DFT results

r2SCAN predicts that the (0001) surface of hexagonal nickel selenide (space group #194) (top layer half a layer of Se, then Ni) has a calculated energy gap at the surface of 0.00 eV.

HSE06 predicts that S on Zn's site in zinc-blende ZnS (space group F-43m) has a (2+/1+) CTL above the VBM of 0.31 eV, a (2+/1+) CTL below the CBM of 3.06 eV, a (1+/0) CTL above the VBM of 0.64 eV, a (1+/0) CTL below the CBM of 2.73 eV, a (0/1-) CTL above the VBM of 2.09 eV and a (0/1-) CTL below the CBM of 1.28 eV.

r²SCAN+rVV10 predicts that the (100) surface of triclinic SnP₂O₃Cl₈ (space group #2) (top layer Cl, then Cl and Cl, from the bulk band edges) has an IP of 7.3 eV.

r²SCAN with HSE06 band edges predicts that Cr on Zr's site in Ba2PtZrO6 (space group Fm-3m) (in the growth that favours it most) (remark: further charges may be stable) has a defect formation enthalpy with the Fermi energy at midgap of 1.84 eV.

r²SCAN+rVV10 gives the (0001) surface of rhombohedral ScSb₃Te₆ (space group #166) (top layer Te, then 3 Te, from the bulk band edges) an IP of 5.2 eV.

r²SCAN with HSE06 band edges gives a Mg-site vacancy in tetragonal ordered MgSe₀.₂S₀.₈ (space group #139) (Wyckoff position 2a (0, 0, 0)) a ZPL position for electron capture by a center of charge -1 of 2.41 eV, a Franck–Condon relaxation energy on electron trapping by the -1 charge state of 0.53 eV, an average phonon energy for electron capture in charge state -1 of 37 meV, a S (Huang–Rhys, lower bound) for e⁻ capture at q = -1 of 14.2, a classical barrier for electron capture by multiphonon emission at a center of charge -1 of 1.68 eV and a photoluminescence peak energy for radiative recombination of a conduction-band electron with the defect in charge state -1 of 1.88 eV.

r2SCAN predicts that a randomly mixed alloy of Ag₁₋ₓPtₓ (x = 0.508) (space group #225) has a mean atomic volume of 16 A^3/atom.

r²SCAN with HSE06 band edges gives substitutional Zn on the Mg site in α-magnesium sulfate (Δμ at the growth limit of lowest defect ΔHf) a formation energy at the VBM for charge state 0 of 0.07 eV, a formation energy at the VBM for charge state -1 of 7.11 eV and a formation energy at the VBM for charge state -2 of 14.24 eV.

r²SCAN+rVV10 gives the (001) surface of CsTmSiS4 (space group P212121) (ending in Cs over S) a surface energy γ of 0.3 J/m2.

r²SCAN+rVV10 with HSE06 band edges predicts that Ti on Al's site in wurtzite AlSb (space group P63mc) has a N_unpaired (q = +1) of 0.00, a N_unpaired (q = 0) of 1 and a N_unpaired (q = -1) of 2.

r²SCAN+rVV10 predicts that monoclinic Ta₂FeS₆ (space group #8) has an electron affinity EEA of the free-standing monolayer of 4.69 eV, a monolayer thickness t (top to bottom atomic plane) of 3.01 angstrom, a layer strain upon isolation from the bulk of 0.0 %, an interlayer d-spacing of the bulk of 6.11 angstrom and a nearest atom-pair distance across the interlayer gap of 3.56 angstrom.

r2SCAN predicts that monoclinic MoTi₅C₆ (space group #12) has a mean atomic volume of 10 A^3/atom.

r²SCAN+rVV10 with HSE06 band edges predicts that substitutional Na on the Sr site in monoclinic SrSeO₃ (strontium selenite) (space group #14) (Δμ at the growth limit of lowest defect ΔHf) (remark: further charges may be stable) has a formation energy at the VBM for charge state +1 of 1.90 eV, a formation energy at the VBM for charge state 0 of 1.57 eV and a formation energy at the VBM for charge state -1 of 2.58 eV.

r2SCAN predicts that a hole trapped by its own lattice distortion in rhombohedral LaBa₂SbO₆ (space group #148) has a polaron stabilization energy of 0.60 eV, a height of the level above the top of the valence band of 1.93 eV and a strain energy of the distorted lattice of 1.33 eV.

r²SCAN+rVV10 gives monoclinic Mg₃AgCl₈ (space group #12) a monolayer thickness t (top to bottom atomic plane) of 2.90 angstrom, an interlayer d-spacing of the bulk of 5.81 angstrom and a nearest atom-pair distance across the interlayer gap of 3.64 angstrom.

r2SCAN gives the (011) surface of orthorhombic SnMnAgS₄ (space group #74) (top layer Ag, then 3 S, from the bulk band edges) an IP of 6.2 eV.

r2SCAN predicts that the (201̄) surface of monoclinic Ta₆S (space group #15) (top layer 2 Ta, then 2 Ta and Ta) has an outward shift δz of outer Ta atoms with respect to mid-slab of -0.25 angstrom.

r²SCAN+rVV10 with HSE06 band edges gives a H-site vacancy in monoclinic C₄H₄CaO₆ (calcium tartrate) (space group #15) (Wyck. 8f, x/a = 0.23, y/b = 0.22, z/c = 0.89) a (1+/0) CTL above the VBM of 2.44 eV, a (1+/0) CTL below the CBM of 3.87 eV, a (0/1-) CTL above the VBM of 3.70 eV and a (0/1-) CTL below the CBM of 2.60 eV.

r²SCAN with HSE06 band edges predicts that substitutional Si on the B site in orthorhombic KCa₄B₃O₉ (space group #40) (at (0.25, 0.33, 0.82) on the 4b Wyckoff position) has a (1+/1-) CTL above the VBM of 4.69 eV and a (1+/1-) CTL below the CBM of 1.80 eV.

RPA+ on r²SCAN's orbitals gives diffusion of interstitial Sb in zinc-blende cadmium telluride (triply positive) (remark: this method missed its lab check) a three-dimensional diffusion barrier of 0.53 eV.

r2SCAN predicts that hexagonal CuYbSi (space group #194) has an electronic density of states N(EF) with SO coupling of 2.17 per eV per atom.

HSE06 gives substitutional Nb on the Zr site in triclinic Zr₂ON₂ (space group #1) (Wyckoff position 1a (0.0, 0.49, 0.51)) (remark: further charges may be stable) a (1+/0) CTL above the VBM of 2.59 eV and a (1+/0) CTL below the CBM of 0.06 eV.

r²SCAN with HSE06 band edges predicts that interstitial O in tetragonal ordered Hf₀.₇₅Ti₀.₂₅O₂ (space group #121) has a N_unpaired (q = +3) of 1, a N_unpaired (q = +2) of 0.00, a N_unpaired (q = 0) of 0.00 and a N_unpaired (q = -2) of 0.00.

r²SCAN with HSE06 band edges predicts that substitutional O on the As site in tetragonal ZnBeSi₂As₄ (space group #82) has a (1+/1-) CTL above the VBM of 0.81 eV and a (1+/1-) CTL below the CBM of 0.95 eV.